First-principles data

Formula & Space group & Functional & Net moment [μB/atom] \\
\hline
tetragonal Sn$_2$Cu$_2$Th & P4/nmm, #129 & r2SCAN+rVV10 & 0.00 \\
orthorhombic ZnTi$_6$Mg$_2$ & Fmmm, #69 & r2SCAN+rVV10 & 0.00 \\